compound; functional; remark; thermochemical onset at 0 K [eV]
gas-phase dissociative electron attachment e⁻ + Ir(EtCp)(C2H4) → Ir(EtCp)⁻ + C2H4; PBE0-D3(BJ)//ωB97X-D3(BJ); not checked against measurements; 2.03
the gas-phase ion-pair formation e⁻ + GaMe(SH) → Ga(SH)⁺ + CH3⁻ + e⁻; r2SCAN-D4//ωB97X-D3(BJ); not checked against measurements; 10.14
the gas-phase dissociative electron attachment e⁻ + Co(EtCp)H → Co(EtCp) + H⁻; PBE0-D3(BJ)//ωB97X-D3(BJ); not checked against measurements; 2.42
gas-phase negative ion formation via e⁻ + SiHF2 → SiF2⁻ + H; B2GP-PLYP-D3(BJ)//ωB97X-D3(BJ); not checked against measurements; 1.48